Simulation summary

[DD-PBE0 on HSE06 geometries] α-quartz SiO₂, Ge replacing Si, charge -1, spin 1/2, about C1 symmetry, nucleus: O with 1 Si at 1.59 Å and 1 Ge at 1.80 Å, 1.8 Å from the atom with the most spin (remark: a lower, rearranged state exists): ¹⁷O Fermi contact term = -39.4 MHz, ¹⁷O anisotropic hfi parameter (A∥ − a)/2 = -4.51 MHz, ¹⁷O NQCC = -5.86 MHz, ∫(ρ↑ − ρ↓) dV over the atom's Voronoi cell = 0.027 electrons
[r²SCAN] glassy InGaZnO₄, In atom (bonded to 5 O; 2.06 Å from the defect) at an O vacancy (charge +2; the missing O was bonded to 1 In, 1 Ga and 1 Zn; nearest metals In at 2.1 Å, Ga at 2.3 Å, Zn at 2.4 Å, In at 3.0 Å and In at 3.4 Å) (remark: such values missed their lab check, which had only other elements; a learned potential made the glass): nuclear quadrupole interaction constant C_Q(¹¹⁵In) = -76 MHz, electric field gradient asymmetry parameter = 0.86